Calculated properties

slab model of the tetragonal HfO2 (101) surface (P42/nmc, free-standing, 5 cation layers), Miller indices based on a 3.6 × 3.6 × 5.2 Å unit cell, relaxed in-plane lattice constants, areas taken before relaxation, unpassivated
functional: PBEsol on r²SCAN+rVV10 geometries
remark: not checked against measurements; the film left that phase as it relaxed, and what it became depends on the search
surface excess energy per unit area relative to the parent crystal, averaged over both sides: 0.773 J/m2
energy above the bulk monoclinic (P21/c) polymorph: 350.5 meV per cation
abs(E_vac(top face) − E_vac(bottom face)): 0.01 eV